First-principles data

## InCl3 adsorbed on α-quartz SiO2(0001) with 9.7 geminal silanols per nm², coverage 0.70 per nm², intact
r²SCAN+rVV10 results
E_def,surf: 0.47 eV
adsorbate deformation energy: 0.17 eV
E_int between the deformed adsorbate and surface: -1.94 eV
dispersion component of the adsorption energy from the nonlocal correlation functional: -0.33 eV
ΔZPE of adsorption: 0.02 eV
highest-frequency harmonic mode of the adsorbate: 379 cm⁻¹